Relaxed structures from a DFT study of interstitial Co at the perfect screw dislocation in Ge (Fd-3m)

They can include metastable forms and reference structures, such as a clean host or a free molecule. Learned potentials proposed many of the starting structures, and made any amorphous part.

The defect in the dipole's cell (CoGe576, charge +1, net moment 2 μB), relaxed in r2SCAN:
577
Lattice="21.2816 -19.7002 2.0054 20.7081 19.7002 -2.014 0 0 16.0607" pbc="T T T"
Ge 30.172 10.252 -1.003
Ge 27.838 9.481 -0.773
Ge 13.867 6.9 -0.66
Ge 13.874 9.359 -0.723
Ge 25.522 6.196 -0.562
Ge 16.192 10.201 -0.581
Ge 23.177 10.286 -0.566
Ge 25.489 13.59 -0.606
Ge 18.556 6.137 -0.488
Ge 20.87 6.982 -0.478
Ge 20.86 9.442 -0.521
Ge 16.197 12.661 -0.538
Ge 23.168 12.747 -0.514
Ge 18.509 13.508 -0.469
Ge 18.587 3.679 -0.343
Ge 18.486 15.966 -0.33
Ge 20.789 16.824 -0.31
Ge 20.721 19.279 -0.054
Ge 14.19 -0.476 0.048
Ge 16.448 0.378 -0.034
Ge 40.818 0.408 0.005
Ge 5.84 0.471 0.084
Ge 30.06 0.559 0.29
Ge 25.743 -3.665 0.408
Ge 14.115 -2.939 0.372
Ge 5.715 2.92 0.373
Ge 36.074 3.628 0.403
Ge 33.757 2.766 0.53
Ge 28.059 -2.813 0.554
Ge 8.048 3.668 0.628
Ge 11.826 -6.296 0.747
Ge 11.836 -3.876 0.667
Ge 8.045 6.148 0.731
Ge 30.459 -6.974 0.869
Ge 31.349 6.973 0.881
Ge 10.359 9.416 1.008
Ge 31.358 9.434 0.953
Ge 9.472 -6.987 1.084
Ge 10.36 6.949 1.09
Ge 32.773 -6.171 1.23
Ge 28.995 6.282 1.216
Ge 12.696 10.188 1.236
Ge 32.782 -3.693 1.345
Ge 28.984 3.863 1.298
Ge 26.678 10.29 1.286
Ge 26.675 12.758 1.348
Ge 7.065 -2.775 1.439
Ge 12.753 2.797 1.404
Ge 15.052 6.105 1.397
Ge 17.367 9.397 1.442
Ge 24.351 9.472 1.424
Ge 15.013 13.483 1.449
Ge 15.072 3.643 1.549
Ge 22.043 6.167 1.537
Ge 17.373 6.938 1.492
Ge 24.357 7.012 1.457
Ge 19.682 10.242 1.485
Ge 19.675 12.7 1.532
Ge 21.986 13.546 1.52
Ge 4.75 -3.642 1.564
Ge 35.112 -2.933 1.597
Ge 26.705 2.923 1.588
Ge 10.754 -0.568 1.673
Ge 19.761 2.857 1.701
Ge 22.067 3.708 1.677
Ge 21.952 16.003 1.667
Ge 34.991 -0.484 1.883
Ge 26.628 0.46 1.909
Ge 17.541 -0.455 2.035
Ge 24.371 -0.397 1.992
Ge 2.295 0.44 1.989
Ge 12.971 0.368 1.963
Ge 19.841 0.403 1.981
Ge 37.308 0.38 1.99
Ge 6.974 -0.341 2.115
Ge 20.042 -16.837 2.276
Ge 22.348 -15.983 2.297
Ge 22.229 -3.7 2.3
Ge 17.595 -2.912 2.276
Ge 24.532 -2.843 2.342
Ge 22.32 -13.525 2.433
Ge 19.952 -7.002 2.438
Ge 22.266 -6.157 2.447
Ge 15.287 -3.756 2.382
Ge 37.258 2.828 2.358
Ge 4.545 3.74 2.387
Ge 17.657 -12.764 2.477
Ge 24.635 -12.686 2.51
Ge 17.646 -10.303 2.528
Ge 24.631 -10.225 2.543
Ge 19.964 -9.461 2.483
Ge 15.3 -6.213 2.522
Ge 15.335 -13.604 2.57
Ge 26.952 -6.924 2.618
Ge 10.626 -2.894 2.613
Ge 12.985 -9.496 2.736
Ge 26.948 -9.382 2.684
Ge 12.988 -7.046 2.741
Ge 29.305 -3.654 2.687
Ge 32.544 3.644 2.666
Ge 29.29 -6.127 2.811
Ge 9.2 3.005 2.762
Ge 32.544 6.113 2.806
Ge 30.092 0.599 2.929
Ge 9.104 0.596 3.047
Ge 30.175 10.266 3.019
Ge 33.984 -7.059 3.234
Ge 8.299 -6.131 3.163
Ge 30.193 3.008 3.218
Ge 11.549 6.111 3.168
Ge 8.316 -3.656 3.283
Ge 11.553 3.64 3.314
Ge 27.843 7.021 3.289
Ge 13.867 9.394 3.296
Ge 27.844 9.481 3.274
Ge 31.613 -2.887 3.36
Ge 13.873 6.928 3.362
Ge 16.192 10.208 3.432
Ge 23.174 10.277 3.447
Ge 25.485 13.577 3.397
Ge 18.548 6.128 3.525
Ge 25.523 6.202 3.463
Ge 20.864 6.974 3.533
Ge 20.857 9.433 3.489
Ge 16.189 12.666 3.46
Ge 23.167 12.736 3.498
Ge 18.501 13.516 3.546
Ge 36.289 -3.759 3.598
Ge 3.547 -2.837 3.633
Ge 16.264 2.815 3.616
Ge 25.539 3.744 3.591
Ge 38.594 -2.91 3.696
Ge 23.235 2.893 3.707
Ge 18.576 3.669 3.668
Ge 18.472 15.976 3.685
Ge 20.778 16.828 3.71
Ge 38.54 -0.452 3.939
Ge 27.963 -0.339 3.86
Ge 3.38 -0.393 3.986
Ge 21.003 -0.422 4.02
Ge 16.309 0.369 3.987
Ge 23.285 0.439 3.989
Ge 33.967 0.375 4.015
Ge 40.84 0.404 3.991
Ge 20.696 19.281 3.989
Ge 13.99 -0.491 4.097
Ge 5.638 0.458 4.066
Ge 23.523 -16.807 4.276
Ge 18.864 -16.025 4.319
Ge 18.762 -3.732 4.302
Ge 21.067 -2.877 4.277
Ge 31.75 -0.561 4.297
Ge 18.788 -6.19 4.439
Ge 25.731 -3.643 4.415
Ge 14.112 -2.939 4.386
Ge 5.712 2.921 4.39
Ge 36.068 3.648 4.43
Ge 18.833 -13.565 4.462
Ge 25.807 -13.504 4.52
Ge 21.15 -12.72 4.451
Ge 21.139 -10.26 4.493
Ge 23.458 -9.418 4.534
Ge 16.474 -7.03 4.517
Ge 23.449 -6.956 4.481
Ge 28.043 -2.774 4.524
Ge 14.165 -12.786 4.627
Ge 16.479 -9.489 4.552
Ge 25.768 -6.11 4.576
Ge 11.779 -3.688 4.643
Ge 33.749 2.804 4.575
Ge 28.128 -12.689 4.693
Ge 14.163 -10.33 4.693
Ge 28.126 -10.232 4.707
Ge 11.781 -6.167 4.748
Ge 7.992 3.857 4.684
Ge 8 6.277 4.761
Ge 30.463 -6.99 4.888
Ge 31.356 6.952 4.884
Ge 30.455 -9.45 4.961
Ge 10.363 9.424 5.021
Ge 31.356 9.419 4.962
Ge 9.466 -6.967 5.111
Ge 10.355 6.963 5.098
Ge 32.818 -6.302 5.226
Ge 29.041 6.152 5.245
Ge 32.841 -3.882 5.291
Ge 12.691 10.204 5.277
Ge 26.66 10.315 5.301
Ge 7.076 -2.817 5.42
Ge 29.041 3.674 5.35
Ge 15.053 6.085 5.408
Ge 24.345 9.471 5.44
Ge 26.659 12.77 5.368
Ge 12.764 2.757 5.45
Ge 17.371 6.933 5.509
Ge 24.348 7.012 5.475
Ge 17.367 9.396 5.454
Ge 19.685 10.239 5.498
Ge 19.676 12.699 5.54
Ge 15.022 13.476 5.462
Ge 21.992 13.549 5.531
Ge 4.758 -3.663 5.564
Ge 35.113 -2.936 5.604
Ge 26.709 2.923 5.604
Ge 15.081 3.618 5.568
Ge 22.034 6.171 5.552
Ge 9.072 0.548 5.688
Ge 19.753 2.858 5.712
Ge 22.058 3.713 5.688
Ge 21.965 16.009 5.673
Ge 35.188 -0.473 5.928
Ge 26.829 0.474 5.89
Ge 17.535 -0.458 6
Ge 6.857 -0.389 5.979
Ge 24.511 -0.389 6.001
Ge 19.817 0.402 5.969
Ge 37.446 0.379 6.007
Ge 12.854 0.323 6.127
Ge 2.289 0.437 6.057
Ge 20.048 -16.842 6.285
Ge 22.354 -15.994 6.307
Ge 22.244 -3.689 6.321
Ge 17.585 -2.912 6.282
Ge 22.326 -13.534 6.446
Ge 15.281 -3.761 6.4
Ge 24.555 -2.835 6.37
Ge 37.279 2.823 6.361
Ge 4.541 3.74 6.4
Ge 17.658 -12.754 6.495
Ge 24.641 -12.692 6.524
Ge 17.65 -10.295 6.545
Ge 19.968 -9.454 6.501
Ge 19.958 -6.995 6.457
Ge 15.3 -6.219 6.529
Ge 22.273 -6.149 6.464
Ge 15.339 -13.592 6.598
Ge 24.629 -10.234 6.557
Ge 26.943 -6.954 6.624
Ge 9.201 2.872 6.629
Ge 12.978 -9.496 6.72
Ge 26.955 -9.42 6.69
Ge 12.978 -7.036 6.705
Ge 29.241 -3.663 6.657
Ge 32.507 3.639 6.712
Ge 29.266 -6.132 6.812
Ge 10.628 -3.022 6.777
Ge 32.524 6.115 6.831
Ge 31.716 -0.595 6.939
Ge 30.172 10.252 7.027
Ge 10.726 -0.613 7.061
Ge 8.279 -6.126 7.189
Ge 31.59 -3.007 7.17
Ge 11.528 6.104 7.175
Ge 33.989 -7.038 7.292
Ge 8.277 -3.657 7.332
Ge 11.512 3.631 7.297
Ge 27.835 7.029 7.253
Ge 13.881 9.35 7.291
Ge 27.838 9.48 7.258
Ge 30.196 2.881 7.38
Ge 13.868 6.892 7.369
Ge 16.193 10.201 7.448
Ge 25.489 13.59 7.424
Ge 18.556 6.137 7.542
Ge 25.522 6.195 7.469
Ge 20.86 9.441 7.508
Ge 23.177 10.286 7.464
Ge 16.189 12.662 7.469
Ge 23.169 12.747 7.516
Ge 36.283 -3.773 7.601
Ge 3.57 -2.841 7.637
Ge 16.282 2.824 7.643
Ge 25.534 3.738 7.609
Ge 20.87 6.982 7.553
Ge 18.506 13.503 7.56
Ge 38.582 -2.906 7.72
Ge 23.227 2.893 7.713
Ge 18.587 3.679 7.688
Ge 18.488 15.961 7.682
Ge 20.791 16.824 7.717
Ge 33.851 0.328 7.877
Ge 38.531 -0.454 8.004
Ge 3.521 -0.392 8.007
Ge 20.979 -0.422 8.008
Ge 27.848 -0.385 8.025
Ge 16.448 0.378 7.996
Ge 23.279 0.436 7.954
Ge 40.814 0.406 8.034
Ge 20.721 19.28 7.974
Ge 14.19 -0.476 8.078
Ge 5.839 0.471 8.114
Ge 23.515 -16.805 8.302
Ge 18.875 -16.02 8.329
Ge 18.754 -3.727 8.313
Ge 21.059 -2.876 8.287
Ge 30.062 0.555 8.318
Ge 25.745 -3.665 8.438
Ge 14.115 -2.939 8.403
Ge 5.714 2.919 8.403
Ge 36.074 3.628 8.43
Ge 18.84 -13.563 8.473
Ge 25.809 -13.502 8.544
Ge 21.154 -12.72 8.462
Ge 21.142 -10.262 8.506
Ge 23.458 -9.421 8.548
Ge 16.464 -7.03 8.534
Ge 23.446 -6.962 8.497
Ge 18.78 -6.187 8.453
Ge 14.148 -12.774 8.646
Ge 16.472 -9.489 8.569
Ge 25.766 -6.126 8.588
Ge 28.063 -2.814 8.579
Ge 33.76 2.763 8.557
Ge 14.145 -10.305 8.707
Ge 11.836 -3.877 8.698
Ge 8.047 3.666 8.659
Ge 28.123 -12.667 8.76
Ge 28.122 -10.213 8.752
Ge 11.826 -6.296 8.777
Ge 8.043 6.145 8.761
Ge 30.446 -6.969 8.9
Ge 31.349 6.972 8.91
Ge 30.46 -9.44 8.973
Ge 10.342 9.41 9.037
Ge 31.358 9.433 8.983
Ge 9.473 -6.987 9.115
Ge 10.358 6.942 9.12
Ge 32.769 -6.175 9.238
Ge 28.997 6.279 9.248
Ge 32.749 -3.652 9.312
Ge 28.986 3.859 9.329
Ge 12.696 10.126 9.267
Ge 26.678 10.29 9.317
Ge 12.754 2.796 9.434
Ge 15.053 6.103 9.428
Ge 26.675 12.758 9.378
Ge 7.065 -2.775 9.469
Ge 17.373 6.939 9.523
Ge 24.357 7.012 9.488
Ge 17.367 9.399 9.473
Ge 24.351 9.471 9.454
Ge 19.683 10.241 9.516
Ge 15.028 13.471 9.48
Ge 21.986 13.546 9.55
Ge 4.751 -3.642 9.593
Ge 35.109 -2.922 9.609
Ge 26.707 2.922 9.619
Ge 15.072 3.641 9.58
Ge 22.043 6.167 9.568
Ge 19.673 12.699 9.561
Ge 10.754 -0.569 9.703
Ge 19.761 2.856 9.731
Ge 22.067 3.708 9.707
Ge 21.953 16.003 9.694
Ge 34.976 -0.472 9.919
Ge 26.629 0.458 9.94
Ge 24.372 -0.397 10.023
Ge 2.295 0.44 10.018
Ge 12.971 0.368 9.993
Ge 19.841 0.403 10.011
Ge 37.302 0.379 10.014
Ge 17.541 -0.455 10.065
Ge 6.974 -0.341 10.145
Ge 20.04 -16.839 10.305
Ge 22.346 -15.984 10.327
Ge 22.231 -3.7 10.331
Ge 17.594 -2.911 10.307
Ge 15.287 -3.756 10.412
Ge 24.536 -2.843 10.373
Ge 37.255 2.828 10.387
Ge 4.545 3.74 10.417
Ge 22.319 -13.526 10.463
Ge 17.656 -12.764 10.506
Ge 24.635 -12.687 10.54
Ge 19.964 -9.461 10.513
Ge 19.952 -7.002 10.468
Ge 22.266 -6.157 10.478
Ge 15.335 -13.604 10.6
Ge 17.646 -10.303 10.558
Ge 24.63 -10.226 10.573
Ge 26.942 -6.927 10.646
Ge 15.3 -6.213 10.553
Ge 10.626 -2.894 10.644
Ge 26.948 -9.384 10.713
Ge 29.304 -3.663 10.714
Ge 32.545 3.643 10.693
Ge 12.985 -9.497 10.766
Ge 12.988 -7.046 10.772
Ge 29.278 -6.13 10.84
Ge 9.2 3.005 10.793
Ge 32.544 6.113 10.836
Ge 30.094 0.59 10.96
Ge 30.175 10.266 11.048
Ge 9.104 0.595 11.077
Ge 8.299 -6.13 11.193
Ge 30.197 3.001 11.249
Ge 11.549 6.11 11.201
Ge 33.976 -7.119 11.26
Ge 8.316 -3.656 11.313
Ge 11.553 3.639 11.345
Ge 27.844 7.021 11.319
Ge 13.874 9.388 11.343
Ge 27.844 9.481 11.304
Co 33.947 -4.611 11.363
Ge 31.614 -2.875 11.386
Ge 13.874 6.921 11.396
Ge 25.485 13.578 11.426
Ge 25.523 6.201 11.493
Ge 20.857 9.434 11.521
Ge 16.196 10.211 11.464
Ge 23.174 10.277 11.477
Ge 16.185 12.672 11.515
Ge 23.167 12.737 11.528
Ge 36.326 -3.74 11.65
Ge 16.264 2.816 11.647
Ge 25.539 3.744 11.621
Ge 18.548 6.129 11.555
Ge 20.864 6.975 11.564
Ge 18.501 13.515 11.576
Ge 38.64 -2.891 11.721
Ge 3.548 -2.837 11.662
Ge 23.235 2.893 11.738
Ge 18.576 3.669 11.699
Ge 18.479 15.973 11.726
Ge 20.785 16.83 11.739
Ge 27.964 -0.34 11.892
Ge 3.381 -0.393 12.015
Ge 38.538 -0.436 11.968
Ge 16.309 0.369 12.018
Ge 23.285 0.439 12.019
Ge 40.844 0.407 12.02
Ge 20.697 19.283 12.02
Ge 13.99 -0.491 12.128
Ge 21.003 -0.422 12.05
Ge 33.966 0.389 12.05
Ge 5.638 0.459 12.096
Ge 23.522 -16.807 12.306
Ge 18.863 -16.027 12.349
Ge 18.762 -3.732 12.332
Ge 21.068 -2.877 12.307
Ge 31.757 -0.555 12.345
Ge 25.738 -3.643 12.445
Ge 14.112 -2.939 12.417
Ge 5.713 2.922 12.421
Ge 18.832 -13.566 12.492
Ge 21.149 -12.721 12.482
Ge 21.138 -10.26 12.523
Ge 16.474 -7.03 12.548
Ge 23.448 -6.956 12.512
Ge 18.788 -6.19 12.469
Ge 36.069 3.649 12.462
Ge 25.806 -13.503 12.55
Ge 16.478 -9.489 12.582
Ge 23.458 -9.418 12.565
Ge 25.767 -6.11 12.609
Ge 28.054 -2.774 12.558
Ge 33.747 2.816 12.61
Ge 14.165 -12.787 12.657
Ge 28.128 -12.689 12.725
Ge 14.163 -10.331 12.723
Ge 28.125 -10.231 12.738
Ge 11.779 -3.688 12.674
Ge 7.992 3.858 12.715
Ge 11.781 -6.167 12.779
Ge 8 6.278 12.793
Ge 30.447 -6.988 12.911
Ge 31.355 6.953 12.914
Ge 30.455 -9.45 12.997
Ge 31.356 9.419 12.992
Ge 9.466 -6.967 13.141
Ge 10.356 6.964 13.129
Ge 10.363 9.426 13.057
Ge 32.808 -6.317 13.272
Ge 29.041 6.152 13.275
Ge 12.691 10.208 13.315
Ge 26.659 10.315 13.331
Ge 32.81 -3.859 13.409
Ge 7.076 -2.817 13.45
Ge 29.042 3.673 13.38
Ge 15.053 6.086 13.444
Ge 26.658 12.771 13.398
Ge 12.764 2.757 13.482
Ge 17.372 6.934 13.538
Ge 24.348 7.012 13.504
Ge 17.368 9.397 13.488
Ge 24.345 9.472 13.471
Ge 19.686 10.24 13.529
Ge 15.026 13.482 13.517
Ge 4.758 -3.662 13.594
Ge 26.709 2.922 13.634
Ge 15.081 3.619 13.6
Ge 22.034 6.171 13.582
Ge 19.677 12.701 13.573
Ge 21.993 13.55 13.561
Ge 35.125 -2.921 13.67
Ge 9.072 0.549 13.718
Ge 19.753 2.858 13.742
Ge 22.058 3.713 13.718
Ge 21.965 16.01 13.707
Ge 26.828 0.474 13.922
Ge 17.535 -0.458 14.03
Ge 35.187 -0.451 13.961
Ge 6.857 -0.389 14.009
Ge 24.51 -0.389 14.031
Ge 19.817 0.403 13.999
Ge 37.451 0.382 14.045
Ge 2.29 0.438 14.087
Ge 12.854 0.323 14.157
Ge 20.048 -16.84 14.315
Ge 22.355 -15.993 14.338
Ge 22.245 -3.689 14.35
Ge 17.585 -2.912 14.312
Ge 15.281 -3.761 14.43
Ge 24.558 -2.835 14.399
Ge 37.279 2.827 14.395
Ge 4.542 3.74 14.43
Ge 22.326 -13.533 14.476
Ge 17.659 -12.754 14.526
Ge 19.968 -9.453 14.532
Ge 19.958 -6.994 14.488
Ge 22.274 -6.149 14.496
Ge 15.339 -13.591 14.628
Ge 24.642 -12.692 14.555
Ge 17.65 -10.294 14.576
Ge 24.63 -10.234 14.588
Ge 15.299 -6.219 14.559
Ge 12.978 -9.496 14.75
Ge 26.955 -9.419 14.723
Ge 12.978 -7.036 14.735
Ge 26.945 -6.954 14.655
Ge 29.246 -3.666 14.698
Ge 9.202 2.873 14.66
Ge 32.505 3.645 14.747
Ge 10.627 -3.022 14.807
Ge 29.269 -6.136 14.851
Ge 32.523 6.119 14.863
Ge 31.721 -0.596 14.982
Ge 10.725 -0.613 15.092
Ge 8.278 -6.126 15.219
Ge 11.529 6.106 15.207
Ge 33.992 -7.032 15.343
Ge 31.574 -2.998 15.307
Ge 11.512 3.632 15.327
Ge 27.834 7.03 15.282
Ge 8.276 -3.657 15.362
Ge 30.194 2.883 15.411
Ge 25.534 3.739 15.639
Ge 36.298 -3.766 15.659
Ge 3.57 -2.84 15.667
Ge 16.283 2.824 15.674
Ge 23.227 2.893 15.743
Ge 38.595 -2.904 15.76
Ge 33.851 0.332 15.918
Ge 38.537 -0.452 16.041
Ge 3.521 -0.392 16.038
Ge 20.979 -0.422 16.038
Ge 23.279 0.436 15.984
Ge 27.847 -0.385 16.055
Ge 23.516 -16.805 16.333
Ge 18.754 -3.727 16.342
Ge 21.059 -2.876 16.316
Ge 18.876 -16.018 16.361
Ge 18.841 -13.561 16.504
Ge 21.155 -12.719 16.492
Ge 21.142 -10.262 16.537
Ge 23.449 -6.962 16.527
Ge 18.78 -6.187 16.483
Ge 25.809 -13.502 16.575
Ge 16.472 -9.489 16.599
Ge 23.459 -9.421 16.579
Ge 16.464 -7.03 16.564
Ge 25.769 -6.126 16.621
Ge 14.148 -12.773 16.677
Ge 14.145 -10.305 16.737
Ge 28.122 -12.667 16.792
Ge 28.123 -10.214 16.784
Ge 30.46 -9.442 17.011
